Within r2SCAN+rVV10, Rb3VO3S (R3c) is found to have an effective mass of holes in the a–b plane of 17 m0 and a hole effective mass along the c axis of 38 m0.
UH2Br2 (C2/m) was studied in r2SCAN+rVV10, where its m*h,b equals 1.2 m0 and its effective hole mass parallel to a equals 5.0 m0.
Within r2SCAN+rVV10, C2H12N6O6S2Zn (Fdd2) is found to have a hole effective mass along the c axis of 12 m0, a m*h,b of 17 m0 and an effective hole mass parallel to a of 21 m0.
Within r2SCAN+U, LaCrSnO6 (P-31c) is found to have an effective mass of holes in the a–b plane of 6.2 m0 and a hole effective mass along the c axis of 5.9 m0.
Within r2SCAN+rVV10, Tl2HgNpBr6 (R3) is found to have an effective mass of holes in the a–b plane of 4.0 m0 and a hole effective mass along the c axis of 1.0 m0.
Within r2SCAN+rVV10, GdYO2Br2 (P4mm) is found to have an effective mass of holes in the a–b plane of 2.2 m0 and a hole effective mass along the c axis of 1.2 m0.
Within r2SCAN+rVV10, CsGdMgS3 (Cmcm) is found to have an effective hole mass parallel to a of 2.1 m0, a m*h,b of 3.8 m0 and a hole effective mass along the c axis of 12 m0.
V2O3F3 (Cm) was studied in r2SCAN+U+rVV10, where its effective mass of holes in a direction inclined at 4° to [101] equals 2.0 m0 and its effective mass of holes in a direction inclined at 5° to [10−1] equals 30 m0.
BeCoI4 (I-4) was studied in r2SCAN+U+rVV10, where its effective mass of holes in the a–b plane equals 2.9 m0 and its hole effective mass along the c axis equals 2.1 m0.
RuOsP4 (P2/m) was studied in r²SCAN, where its effective mass of holes in a direction inclined at 8° to [101] equals 0.34 m0, its m*h,b equals 0.47 m0 and its effective mass of holes in a direction inclined at 16° to [10−1] equals 0.74 m0.
Dy5V2O12 (P-1) was studied in r2SCAN+U, where its effective hole mass parallel to a equals 3.3 m0.
Ca3N2 (P-3m1) was studied in r²SCAN, where its effective mass of holes in the a–b plane equals 2.0 m0 and its hole effective mass along the c axis equals 4.0 m0.